Calculated properties

According to r2SCAN+rVV10, TaW2B6 [R-3m] (remark: doubtful: the cell and its end members may not have kept one structure) has a TaB2–WB2 mixing energy (P6/mmm endmembers as reference) of -17.30 meV atom⁻¹.

According to r2SCAN+rVV10, Ta2WB6 [R-3m] (remark: doubtful: the cell and its end members may not have kept one structure) has a TaB2–WB2 mixing energy (P6/mmm endmembers as reference) of 4.676 meV atom⁻¹.